Simulation summary

With r2SCAN+rVV10, we obtain for H2O adsorbed on a full inhibitor layer of 2,2,6,6-tetramethyl-3,5-heptanedione (enol) (bound by Hthd → C11H19O2* + ½ H2; 1.3 per nm²) on bare Cu(111) (1.48 nm² cell) (remark: includes a rearrangement of the surface) a change in the cell's dipole moment on adsorption (positive if its positive end points outward) of -0.15 e Å, a change in work function on adsorption of 0.19 eV, a zero-point correction to the adsorption energy of 0.11 eV and a harmonic entropy of adsorption (250 °C, 1 bar) of -149 J/(mol K).

Calculations on (cyclopentadienyl)indium adsorbed on amorphous SiO2 with 4.1 OH per nm² (1.45 nm² cell) with r2SCAN+rVV10 (remark: one patch of a glass that a learned potential made; the reference surface relaxed to a lower form; the slab has a lower form) yield a change in the cell's dipole moment on adsorption (positive if its positive end points outward) of -0.02 e Å, a zero-point correction to the adsorption energy of 0.02 eV and a harmonic entropy of adsorption (250 °C, 1 bar) of -152 J/(mol K).

With r2SCAN+rVV10, we obtain for trimethylgallium adsorbed on amorphous Al$_2$O$_3$ surface with an OH density of 7.2 nm⁻² (surface cell area 1.11 nm²) (remark: includes a surface proton's move; one patch of a glass that a learned potential made; the slab has a lower form) a change in the cell's dipole moment on adsorption (positive if its positive end points outward) of -0.33 e Å, a zero-point correction to the adsorption energy of 0.10 eV and a harmonic entropy of adsorption (250 °C, 1 bar) of -196 J/(mol K).

Calculations on (dimethylamino)trimethylsilane adsorbed on 0.25 ML O(hcp)/Ru(0001) in the (2×2) phase (surface cell area 1.01 nm²) with r2SCAN+rVV10 yield a change in the cell's dipole moment on adsorption (positive if its positive end points outward) of 0.68 e Å, a change in work function on adsorption of -1.22 eV, a zero-point correction to the adsorption energy of 0.01 eV and a harmonic entropy of adsorption (250 °C, 1 bar) of -201 J/(mol K).

Calculations on trichloro(propyl)silane adsorbed on amorphous HfO$_2$ surface with an OH density of 6.7 nm⁻² (surface cell area 1.19 nm²) with r2SCAN+rVV10 (remark: includes a rearrangement of the surface; one patch of a glass that a learned potential made) yield a change in the cell's dipole moment on adsorption (positive if its positive end points outward) of -0.44 e Å and a zero-point correction to the adsorption energy of 0.04 eV.

With r2SCAN+rVV10, we obtain for trimethylaluminium adsorbed on clean Mo(110) surface (surface cell area 1.12 nm²) (remark: a lower, reacted state exists) a change in the cell's dipole moment on adsorption (positive if its positive end points outward) of 0.41 e Å, a change in work function on adsorption of -0.70 eV, a zero-point correction to the adsorption energy of -0.01 eV and a harmonic entropy of adsorption (250 °C, 1 bar) of -218 J/(mol K).

Calculations on NH3 adsorbed on a full inhibitor layer of acetylacetone (enol) (bound by Hacac → C5H7O2* + ½ H2; 2.7 per nm²) on clean W(110) surface (surface cell area 1.48 nm²) with r2SCAN+rVV10 yield a change in the cell's dipole moment on adsorption (positive if its positive end points outward) of 0.23 e Å, a change in work function on adsorption of -0.28 eV, a zero-point correction to the adsorption energy of 0.14 eV and a harmonic entropy of adsorption (250 °C, 1 bar) of -158 J/(mol K).